Crystal	Functional	Enthalpy of formation [eV atom⁻¹]	lab value
tetragonal perovskite strontium hafnium oxide	DFT (PBE)	-3.3	SrHfO3 (Pnma): formation enthalpy -426.26 kcal/mol (298 K)